First-principles data

Task: estimate the DFT-PBEsol result for K5NaMnCl8 (#71) (remark: doubtful).
Answer: harmonic average of the effective mass of holes over crystal directions 8.208 m0